## Cs2TiF2I4 (No. 12), in the unit cell of Cs2TiF2Br4
r2SCAN meta-GGA results
calculated band gap: 0.7 eV

## HfTi3C2N2 (No. 47), -1% (001) biaxial strain
r2SCAN meta-GGA results
calculated band gap: 0.0 eV